Calculations on molybdenum trisulphide (P4̄2₁m) with WC yield a volume of 25.2 Å³ per atom.
With hybrid DFT (HSE06), we obtain for Pb2ZrO2Se2 (I4/mmm) a theoretical band gap of 1.76 eV.